Crystal	Space group	System	Method	Remark	Result
monoclinic hafnium oxide	-	arsenic atom occupying an oxygen lattice site, mean over crystal directions, 1×10²⁰ cm⁻³ defects of net charge +1, arsenic displaced on relaxation to a quasi-interstitial position by the empty threefold oxygen site, scattering by free electrons and holes omitted	PBEsol (partly with r²SCAN force constants) + T-matrix and Boltzmann transport	the same calculation in r2SCAN missed its lab check on dopants that give free carriers; the defect's scattering is probably a little low; the host's anharmonic force constants fit less well than usual	κL reduction at 300 K 31 %; excess thermal resistivity at 300 K 35 m K/kW
cubic tungsten	Im-3m	suspended (110)-oriented film, 4.94 nm in thickness,, conduction along [1-1-1] at 300 K, 22 atomic planes thick	PBEsol on rescaled r²SCAN geometries	not checked against measurements	ballistic conductance divided by width (Gb/W) 62.3 G₀/nm; ballistic conductance per unit cross-sectional area 0.983 ×10¹⁵ S/m²; per-area ballistic conductance ratio (G/A)/(G/A)_bulk 1.03; σ/σ_bulk (same constant τ) 0.933
clean Re(0001)	-	ordered monolayer of the thiol C18H38S (R-SH → RS* + ½ H2, R = octadecyl), 3.81 × 10¹⁴ molecules/cm², 1 per cell	optB88-vdW on rev-vdW-DF2 geometries	not checked against measurements	grafting energy per molecule from the vapour onto the ungrafted surface (favourable when negative) -4.04 eV
bilayer of WSSe (S-W-Se from the bottom) over WSSe (Se-W-S from the bottom) along the sliding path from AbA BcB to AbA CaC	-	vertical pressure Pz = 4 GPa, site labels in bottom-up order, uppercase anions	DFT-LDA	not checked against measurements	lattice constant (fixed at the monolayer value) 3.191 Å; Δ(V_vac,top − V_vac,bottom) 307.5 mV; half the magnitude of the change in 2D out-of-plane polarization on switching 1.361 pC/m; interlayer sliding barrier 45.60 meV per unit cell; E_barrier/A for interlayer sliding 5.172 meV/Å^2; maximum interlayer shear stress 1414 MPa
tetragonal copper dialuminide	I4/mcm	vacancy-mediated yttrium diffusion, Al-substitutional, in a pair with V_Al, rich limits at Δμi = 0 or zero vacancy formation energy, whichever is reached first, without other compounds	PBEsol on r²SCAN geometries	the same calculation in r2SCAN missed its lab check; an upper bound; diffusion in real samples may be far faster	activation energy for diffusion including vacancy formation in the copper-rich limit 1.78 eV; activation energy for diffusion including vacancy formation in the aluminum-rich limit 2.04 eV
ZrSSe/PtSe₂ heterobilayer (ZrSSe on top, ordered S-Zr-Se from the bottom) under interlayer sliding from AbC AcB to AbC BaC stacking	-	registry given bottom first, anions in caps, strained to a shared lattice constant a	rev-vdW-DF2	not checked against measurements; sensitive to the choice of valence shells	layer–layer binding energy per unit area, AbC BaC stacked 19.02 meV/Å^2; sliding barrier out of AbC BaC stacking 22.81 meV per unit cell; sliding barrier per area out of AbC BaC stacking 1.910 meV/Å^2; sliding barrier out of AbC AcB stacking 6.53 meV per unit cell; peak interlayer shear stress out of AbC BaC stacking 370 MPa
amorphous In-Ga-Zn oxide (In:Ga:Zn = 5:1:3)	-	O atom (bonded to 3 In and 1 Zn at 2.01 to 2.18 Å), defect-free, quenched sample 5	LAK on r²SCAN geometries	such values missed their lab check; a learned potential made the glass	¹⁷O C_Q -1.73 MHz
clean Si(001)-2×1, with its top layer of P	-	neutral S atom on Si's site, 2.36 nm² cell	rev-vdW-DF2//r²SCAN+rVV10	r2SCAN+rVV10 missed its lab check; includes a rearrangement of the surface; may include the trapping of the dopant's carrier	ΔE(9→2), negative when favorable -0.46 eV; energy change on moving the atom from the ninth to the third layer, between dimer rows -0.03 eV
amorphous HfO2 on amorphous In3GaZn2O8	-	O atom (bonded to 1 H at 0.97 Å, 2 Hf at 2.16 to 2.27 Å and 1 Zn at 2.19 Å; bonded to the added H; 1.0 Å into the amorphous HfO2 from the interface) at an O vacancy with added 2 H (charge +4; 0.7 Å into the amorphous HfO2 from the interface) in a stack	HSE06 ΔSCF	atoms' shifts narrowly missed their lab check; one small model of the interface; includes a wider rearrangement of the stack; the passivant doesn't stay bonded at the defect	O 1s core-level shift (CLS) referenced to the same atom in the defect-free cell 2.98 eV
gaseous RhF(CO)2	-	name: dicarbonylfluororhodium	G0W0@ωB97X-D3(BJ)//ωB97X-D3(BJ)	not checked against measurements	ionization energy of occupied level 7, counted from the highest, degenerate levels grouped 17.0 eV; ionization energy of occupied level 8, counted from the highest, degenerate levels grouped 17.2 eV; ionization energy of occupied level 9, counted from the highest, degenerate levels grouped 17.5 eV; ionization energy of occupied level 10, counted from the highest, degenerate levels grouped 20.0 eV; ionization energy of occupied level 11, counted from the highest, degenerate levels grouped 33.7 eV; ionization energy of occupied level 12, counted from the highest, degenerate levels grouped 35.8 eV
cubic rhodium	Fm-3m	cleavage along a (111) plane doped with Cd at Rh sites, 4.0 Cd atoms/nm² (1 per 4 primitive surface cells), charge-neutral supercell, cleaved between atomic layers 2.19 Å apart	r²SCAN+rVV10 on r²SCAN geometries	not checked against measurements; r2SCAN probably overstates the clean faces' magnetism	change in rigid work of separation per Cd atom relative to the pure crystal -0.85 eV; ideal cleavage strength (rigid separation, estimated at the opening where the r2SCAN stress peaks) 32.8 GPa; relative change in cohesive strength vs. the pure crystal (estimated at the r2SCAN peak-stress separation) -11.6 %
amorphous In-Ga-Zn oxide (In:Ga:Zn = 5:1:6)	-	O atom (bonded to 3 In and 1 Zn; 3.43 Å from the defect) at an O vacancy (charge 0; the missing O was bonded to 2 In and 2 Zn; nearest metals In at 1.6 Å, In at 1.9 Å, Zn at 2.3 Å, Zn at 2.7 Å and Zn at 2.9 Å)	r2SCAN meta-GGA	not checked against measurements; a learned potential made the glass; with the core hole its sign may differ	initial-state O 1s core-level binding energy shift relative to the O average in the defect-free film -0.19 eV; initial-state ΔBE(O 1s) vs. the same atom without the defect -0.16 eV
an O vacancy near the interface of SiO2 on the polar faces of 4H-SiC	-	2.6 Å into the amorphous SiO2 from interface 2, the C face, (000-1), of 4H-SiC against SiO2, total charge 0, reaction: Si-Si + H2O → Si-OH + H-Si	r2SCAN meta-GGA	one path at one site in one model; the top is that of the reactants' approach, before the bond breaks; the bond breaks after this top; not checked against measurements	ETS relative to neutral site + H₂O(g) 0.77 eV
trigonal Ni₂Al₃	P-3m1	suspended (11-20)-oriented film, 1 nm in thickness,, 5-layer slab	r2SCAN meta-GGA	this method missed its lab check on elements' work functions	work function 4.83 eV
beta-gallium oxide	-	bismuth atom occupying a gallium lattice site, oct. Ga site, uncharged, defect conc. 1E20/cm³	PBEsol (partly with r²SCAN force constants) + T-matrix and Boltzmann transport	the same calculation in r2SCAN missed its lab check; the longest shear waves are probably too slow	defect contribution to the mean phonon scattering rate at 1 THz 5.6 ns⁻¹
a 2-atom Ti cluster on α-cristobalite SiO2(101) with 2.4 OSiMe3 and 2.4 OH per nm²	-	lowest form found, unreacted with the surface	rev-vdW-DF2	the same calculation in r2SCAN+rVV10 missed its lab check; may include a change of the surface itself; an atom lies within the surface; rests on an intact structure that is metastable against reacting with the surface; the flat form may be barely stable, or a saddle	average adatom–adatom binding energy per atom of the cluster, isolated-adatom reference (positive = attractive) 1.64 eV; detachment energy of one atom to an isolated adatom 3.28 eV; energy per atom relative to the bulk metal 2.88 eV; binding energy per atom relative to free atoms (positive = bound) 2.50 eV
Si–C cleavage reaction Si(OSiH₃)(OH)₂–CH₃ + OH⁻ + N(CH₃)₄⁺ in water (cluster model of low-κ OSG)	-	1 M pre-complexed etchant, +3 explicit H2O, associative route	r²SCAN-D4/SMD//B3LYP-D4	this method missed its lab check	reactant-complex free energy at 25 °C, referenced to the free reactants -15.1 kJ/mol; ΔG_TS1 relative to the sum of the isolated reactants (Si–O bond making, T = 25 °C) 37.5 kJ/mol; Gibbs free energy of the intermediate (adduct) relative to the separated reactants at 25 °C 26.5 kJ/mol; ΔG of TS2 vs. separated reactants (Si–C cleavage + H transfer, 25 °C) 118.5 kJ/mol; free energy of the product complex with respect to the isolated reactants at 25 °C -114.7 kJ/mol
cubic magnesium oxide	Fm-3m	nitrogen–fluorine complex (N_{O}–F_{O}), charge +1, spin 1/2, about C2 symmetry, nucleus: Mg with 4 O at 2.02 to 2.10 Å, 1 N at 2.10 Å and 1 F at 2.25 Å, 2.1 Å from the atom with the most spin, mean of 2 alike	HSE06 hybrid DFT	the sign means little, as η is near 1	e²qQ/h for ²⁵Mg 8.51 MHz; electric field gradient asymmetry parameter 0.90
amorphous indium gallium zinc oxide with an atomic ratio of In:Ga:Zn = 10:1:1	-	O atom (bonded to 4 In; 3.51 Å from the defect) at an O vacancy with one H 2.3 Å away (charge -1; as H on metal; the missing O was bonded to 3 In; the metals nearest to the vacant site are In at 1.5 Å, In at 1.9 Å, In at 2.3 Å, In at 3.1 Å and In at 3.5 Å)	r2SCAN meta-GGA	such values missed their lab check; a learned potential made the glass; it may ionize in a larger cell; metals trap two of the electrons, and in HSE06 such forms are almost never as stable as charge +1	¹⁷O C_Q 3.20 MHz; quadrupolar asymmetry parameter ηQ 0.56
zircon-type ZrSiO₄	-	hydrogen–hydrogen complex (Hᵢ–Hᵢ), charge -1, spin 1/2, about C1 symmetry, nucleus: Zr with 8 O at 2.19 to 2.33 Å and 1 H at 2.31 Å, with the most spin	DD-PBE0 on HSE06 geometries	not checked against measurements; this charge is never the stable one	⁹¹Zr quadrupole coupling constant CQ -49.0 MHz
amorphous indium gallium zinc oxide with an atomic ratio of In:Ga:Zn = 2:1:3	-	In atom (neighbours O at 2.20, 2.20, 2.24, 2.28 and 2.37 Å; nearest metal Zn at 2.99 Å; 2.13 Å from the defect) with the most spin in its sphere at an O vacancy with one H 2.9 Å away (charge 0; as H on metal; the missing O was bonded to 3 In; the metals nearest to the vacant site are In at 2.1 Å, In at 2.5 Å, In at 2.6 Å, Ga at 2.7 Å and Ga at 3.1 Å)	HSE06 on r²SCAN geometries	not checked against measurements; a learned potential made the glass; the structure isn't a minimum in HSE06; it may ionize in a larger cell; this method's Ga and In couplings were 30 to 70% too small in two measured radicals; the isotropic part lacks core polarization; this form is never the stable one in HSE06	A_iso(¹¹⁵In) 5050 MHz; smallest-magnitude principal value of the ¹¹⁵In hyperfine tensor 4975 MHz; second-strongest principal hyperfine coupling to the indium-115 nucleus 4978 MHz; largest-magnitude eigenvalue of the In-115 hyperfine matrix 5198 MHz
Ir–CH₂CHCHCH₂ bond cleavage in adsorbed Ir(CH₂CHCHCH₂), giving Ir* + CH₂CHCHCH₂*, on Ir(100)	-	-	optB88-vdW//rev-vdW-DF2	this method puts whole depositions too far uphill	ΔE of reaction with adsorbates at infinite separation -0.07 eV
clean Cu(110)	-	ordered monolayer of the phosphonic acid C10H6F17O3P (R-PO(OH)2 → RPO3H* + ½ H2, R = 1H,1H,2H,2H-perfluorodecyl)	rev-vdW-DF2	this kind of calculation missed its lab check	energetically most favorable coverage on a per-molecule basis (out of 2.79, 3.19 and 3.72) 3.72 molecules/nm²
F-43m AlAs containing 3.4×10²⁰ cm⁻³ of S_As defects (1.56% of As sites)	-	regularly spaced neutral dopants, constrained to the pristine r2SCAN cell, no SO coupling	HSE06 on r²SCAN geometries	not checked against measurements	EF relative to the CB edge (undoped host, rigid bands, equal number of added electrons) 0.224 eV; D(EF) for rigid bands of the pure host at matched electron density 2.5e+21 per eV per cm³
the reaction WOF4* → WF4* + O* on Si-terminated tetragonal WSi2(112) precovered with 18.5 W per nm²	-	1.24 nm² cell	r²SCAN+rVV10//rev-vdW-DF2	the same calculation in rev-vdW-DF2 missed its lab check on clean surfaces' barriers; the barrier may be too high, as the path starts above the reactants' lowest state; the surface itself rearranges; the layer is metastable; further bonds break past the saddle	apparent activation barrier, referenced to the gas-phase reactant -5.30 eV
amorphous indium gallium zinc oxide with an atomic ratio of In:Ga:Zn = 2:3:1	-	O atom (bonded to 2 In and 1 Ga; 3.63 Å from the defect) at an O vacancy with one H 2.5 Å away (charge -1; as H on metal; the missing O was bonded to 2 In, 1 Ga and 1 Zn; the metals nearest to the vacant site are In at 1.6 Å, Ga at 1.7 Å, Zn at 2.3 Å, In at 2.6 Å and In at 3.5 Å)	LAK on r²SCAN geometries	such values missed their lab check; a learned potential made the glass; metals trap two of the electrons, and in HSE06 such forms are almost never as stable as charge +1	¹⁷O C_Q 5.30 MHz
monoclinic zirconia	-	scandium–niobium complex (Sc_{Zr}–Nb_{Zr}), charge +1, spin 1/2, about C1 symmetry, nucleus: O with 3 Zr at 2.04 to 2.18 Å, 2.87 Å from the atom with the most spin	HSE06 hybrid DFT	a lower, rearranged state exists	¹⁷O A_iso -5.03 MHz; electron–nuclear dipolar coupling constant T for ¹⁷O (A∥ = A_iso + 2T) -5.70 MHz; ¹⁷O quadrupolar coupling constant CQ -0.98 MHz; electric field gradient asymmetry parameter 0.56; Voronoi spin population of the atom 0.032 electrons; PAW-sphere s spin population of the atom 0.001 electrons
P substituting for Al at the coincidence interface of Al-terminated θ-CuAl2(001) with Ti(0001)	-	one solute per 1.08 nm² of interface, lattice-matched at 3:15 surface cells with a 15° twist, mismatch strain of 0.1% and -3.6% taken up by Ti	RPBE	the same calculation in r2SCAN missed its lab check; an idealized interface, with no sites tried inside the Ti; the partner has distorted; may depend strongly on the coverage; the interface was relaxed in a higher electronic state; the conductor would break within itself first; the fracture surfaces are metastable	effect of solute on work of separation, per solute atom, Rice-Wang (positive = cohesion-enhancing, negative = embrittling), CuAl₂-side fracture surface carrying the solute 0.67 eV
gaseous NFCl2	-	name: dichlorofluoroamine	binary-encounter-Bethe (BEB) theory on G0W0 levels//ωB97X-D3(BJ)	this method missed its lab check	maximum total ionisation cross section by electron impact 9.19 Å²
hafnon (hafnium silicate)	-	rhenium atom occupying a hafnium lattice site	r2SCAN meta-GGA	-	nearest-neighbour Re–O distance, charge state +3 1.95 Å; displacement of Re from the lattice site in charge state +3 0.01 Å; nearest-neighbour Re–O distance, charge state +2 2.02 Å; displacement of Re from the lattice site in charge state +2 0.01 Å; nearest-neighbour Re–O distance, charge state +1 2.00 Å; displacement of Re from the lattice site in charge state +1 0.17 Å
alpha-alumina	-	gallium–chlorine complex (Ga_{Al}–Cl_{O}), charge +2, spin 1/2, about C1 symmetry, nucleus: O with 3 Al at 1.87 to 2.04 Å and 1 Ga at 2.11 Å, 2.64 Å from the atom with the most spin	HSE06 hybrid DFT	-	¹⁷O A_iso -3.88 MHz; electron–nuclear dipolar coupling constant T for ¹⁷O (A∥ = A_iso + 2T) -4.98 MHz; Voronoi spin population of the atom 0.026 electrons; PAW-sphere s spin population of the atom 0.001 electrons; local p-channel spin population (PAW-sphere projection) 0.024 electrons
second transition state in the aqueous cleavage of the Si-O bond of Si(OSiH3)2(O⁻)-OSiH3 (a cluster model of SiO2 in an alkali) by water (helped by H3PO4)	-	3 further explicit waters, etchant at 1 mol/L, associative path; at this point: H transfer	ωB97M-V/SMD//B3LYP-D4	-	Wiberg bond order between the central Si and the leaving O 0.52; IAO atomic charge at the Si centre 1.86 e; IAO partial charge of the leaving oxygen atom -0.99 e